Calculated properties

hybrid DFT (HSE06) gives Mn$_{2}$SrAs$_{2}$ (space group No. 139) a high-frequency relative permittivity of 10.2, a refractive index n of 3.19, a Δn of 0.013, a reflectivity below the band gap of 0.273 and an electronic polarisability of 19.6 Å³ per formula unit. r2SCAN+rVV10 predicts that InSiS$_{3}$ (space group No. 12) has a mean vibrational wavenumber of the In sublattice of 107 cm-1, a mean vibrational wavenumber of the Si sublattice of 374 cm-1 and a mean vibrational wavenumber of the S sublattice of 252 cm-1.